First-principles data

1. AgZn2InTe4 [I-42m]: r2SCAN+rVV10 K0 48 GPa
2. ordered Ge₀.₇₅Si₀.₂₅ [P4̄m2, no. 115]: r2SCAN meta-GGA K0 78 GPa